r2SCAN+rVV10 predicts that 2H-WTe2 [P63/mmc] has a highest hole effective mass in any crystal direction of 1.18 m_0, a separation ΔE between the top valence band and the next lower band at the hole band edge of 0.25 eV, a minimum interband spacing to the next-higher band over near-edge electron states of 0.53 eV, a closest approach in energy of the top valence band to the next lower band around the VBM of 0.11 eV and an electron Fermi surface complexity factor of 6.1. r2SCAN+rVV10 gives the Na-Ag-In-Pb compound NaAgIn4Pb [P4/mmm] a formation energy from the elements of -0.09 eV per atom. DFT (r2SCAN) predicts that the Nb-Al-Sn compound Nb6AlSn [Pm-3] has a volume of 18.0 Å3/atom. r2SCAN+rVV10 predicts that the thallium zinc telluride Tl2ZnTe2 [Ibam] has a formation energy from the elements of -0.37 eV per atom.